Computed values

DFT-r2SCAN gives Cd3Be2O5 in #136 a density of 6.53 g/cc, a decomposition energy (negative if stable) of 96 meV per atom and a cohesive energy (E_coh) of 4.35 eV per atom.

r2SCAN+rVV10 gives AuGeP in Cc a density of 8.45 g/cc, a decomposition energy (negative if stable) of -86 meV per atom and a cohesive energy (E_coh) of 3.97 eV per atom.